Calculated properties

compound	system	method	remark	result
gaseous SbCl2⁻	singlet, anion of: antimony dichloride	ωB97X-D3(BJ)	a ground state's spin is unsure	distance between the central Sb atom and a coordinating Cl atom 2.437 Å; ∠Cl–Sb–Cl 97 deg
gaseous SbCl2(SMe)	name: dichloro(methanethiolato)antimony	ωB97X-D3(BJ)	-	distance between the central Sb atom and a coordinating Cl atom 2.338 Å; Sb–S distance 2.363 Å; ∠Cl–Sb–Cl 95 deg; angle subtended at Sb by Cl and S 98 deg